With r²SCAN+rVV10, we obtain for the Al6Co(221) surface (Cmcm) (without spin polarization) a γ_surf of 1.22 J m-2.
Calculations on the W13Ti3(031) surface (Amm2) with r2SCAN yield a γ_surf of 3.53 J m-2.
With r2SCAN, we obtain for the BeCu2GeSe4(101) surface (I-4) a γ_surf of 0.47 J m-2.
Calculations on the MnBaPF(101) surface (P4/nmm) with r2SCAN yield a γ_surf of 0.80 J m-2.
With r2SCAN, we obtain for the orthorhombic Sr2Ge(001) surface (Pnma) a γ_surf of 0.57 J m-2.
With r2SCAN, we obtain for the Pt8Pd(411) surface (I4/mmm) a γ_surf of 1.85 J m-2.
With r2SCAN, we obtain for the SnZn2GeP4(101) surface (I-4) a γ_surf of 0.85 J m-2.
Calculations on the SiTeS(010) surface (Ima2) with r²SCAN+rVV10 yield a γ_surf of 0.13 J m-2.